Computed values

Na₁₂Co₄TaO₄(CO₃)₄(PO₄)₃ (space group P1, No. 1)
functional: r2SCAN+U
volume: 11.9 Å³ per atom

(11-22) LuSnSbO₆ surface (space group P312, No. 149)
functional: r²SCAN
surface energy σ: 1.35 J/m2

SnSi31O64 (space group C2)
functional: r²SCAN
density: 2.40 g cm⁻³
energy relative to competing phases: 24 meV per atom
cohesive energy (E_coh): 6.40 eV/atom

Y₃ScO₆ (space group Ia-3, No. 206)
functional: a fit to the RPA's screening (on r2SCAN's bands)
range-separation parameter: 1.38 Å⁻¹

Fe2Ni3 (space group Cmmm)
functional: r²SCAN
enthalpy of formation: -0.11 eV/atom

B4C (space group Cm), interstitial Al
functional: the study of a defect in DD-RSH-CAM (with r2SCAN's lattice and size correction)
acceptor charge transition level (CTL) of the defect above EV in DD-RSH-CAM: 2.71 eV

Ruddlesden-Popper Sr₃Fe₂O₆
functional: HSE
net spin moment: 0.00 μB per atom

PtPb₂ (space group I4/mcm, No. 140)
functional: r²SCAN
calculated electronic band gap: 0.00 eV

Sc₅Al (space group Cmcm, No. 63)
functional: r²SCAN
volume: 22.9 Å³ per atom

K₂PtAs₂ (space group Cmcm, No. 63)
functional: r²SCAN
modulus of rigidity (G): 12 GPa
Young's modulus: 31 GPa

TiSnO4 (space group Cmmm)
functional: HSE
calculated Eg^dir: 3.40 eV
calculated band gap in the presence of spin-orbit coupling: 3.41 eV

Cu₅Sn₂Te₇ (space group C2, No. 5)
functional: r2SCAN+rVV10
volume: 27.6 Å³ per atom